Calculated properties

Q: What does DFT (r2SCAN) give for Zn₄Ag₂Ca₃ in #12?
A: The single-crystal elastic constant C11 is 72.8 GPa, the single-crystal elastic constant C12 is 46.4 GPa, the single-crystal elastic constant C13 is 23.9 GPa, the single-crystal elastic constant C22 is 84.0 GPa, the single-crystal elastic constant C23 is 45.5 GPa and the single-crystal elastic constant C33 is 71.5 GPa.

Q: What does DFT (r2SCAN) give for Sc₅CsS₈ in #12?
A: The energy separation between the two highest valence bands is 0.00 eV.

Task: estimate the DFT (r2SCAN) result for Ca2MgCrN4 in Pmn21.
Answer: energy separation between the two highest valence bands 0.14 eV

Task: estimate the r2SCAN+rVV10 result for CsCuZrTeS2 in Cmcm.
Answer: magnitude of e²qQ/h at the Cu site 7.90 MHz, Cu NQR frequency ν_NQR (highest line) 3.95 MHz, EFG tensor eigenvalue Vzz for Zr 4.96 ×10²¹ V/m², ηQ(Zr) 0.49, magnitude of e²qQ/h at the Zr site 21.1 MHz and Zr NQR frequency ν_NQR (highest line) 6.07 MHz

Q: What does r2SCAN with spin–orbit coupling give for RhF3 in Cmc21?
A: The valence-band spin splitting is 15 meV, the valence-band spin-splitting strength αv is 0.07 eV Å and the conduction-band spin splitting is 0.00 meV.

Q: What does r2SCAN+rVV10 give for C₇H₁₂AlBCl₆N₂ in #4?
A: The EFG tensor eigenvalue Vzz for Al is 0.53 ×10²¹ V/m², the ηQ(Al) is 0.96, the magnitude of e²qQ/h at the Al site is 1.89 MHz, the Al NQR frequency ν_NQR (highest line) is 0.502 MHz, the EFG tensor eigenvalue Vzz for B is 2.73 ×10²¹ V/m² and the ηQ(B) is 0.60.

Task: estimate the DFT (r2SCAN) result for NiFeVSi in #216.
Answer: Fermi-level DOS projected onto V 3d orbitals (per eV per V atom) 1.21, Fermi-level DOS projected onto Fe 3d orbitals (per eV per Fe atom) 0.36, Fermi-level DOS projected onto Ni 3d orbitals (per eV per Ni atom) 0.63 and Fermi-level DOS projected onto Si 3p orbitals (per eV per Si atom) 0.14

Q: What does DFT (r2SCAN) give for AgCe₂LiO₂Te₂ in #115?
A: The me* (∥ ab) is 1.9 mₑ.

Q: What does hybrid DFT (HSE06) give for InTlLi₂F₆ in #148?
A: The calculated electronic band gap is 5.76 eV.

Q: What does DFT (r2SCAN) give for Rb2CO3 in P21/c?
A: The ΔEf is -1.89 eV/atom.
When Rb2CO3 (P21/c) is measured, the formation enthalpy is -1136 kJ/mol (298 K).

Task: estimate the DFT (r2SCAN) result for W₂La₃N₆ in #139.
Answer: spectral width of the indefinite-permittivity range 0.00 eV and mean imaginary dielectric constant ε₂ due to interband transitions at wavelengths of 800 to 2500 nm 15

Q: What does DFT (r2SCAN) give for Hf₄ZnN₃ in #194?
A: The mean Bader basin volume V_Bader of Zn is 21.5 Å³, the mean Bader basin volume V_Bader of Hf is 12.7 Å³ and the mean Bader basin volume V_Bader of N is 12.0 Å³.